Simulation summary

formula	case	method	remark	shortest bond length In-Cl [Å]	longest bond length In-Cl [Å]	shortest bond length In-Ir (to the surface) [Å]	longest bond length In-Ir (to the surface) [Å]	height above the adsorbate-free surface's top heavy atom [Å]
bare Ir(111)	In atom (in Cl2In; bonded to 2 Cl, and to 3 Ir of the surface) of reacted InCl3 (split into Cl2In (on Ir) and Cl (on Ir)), coverage 0.98 per nm²	r2SCAN+rVV10	other products may be lower	2.31	2.65	2.68	3.05	2.3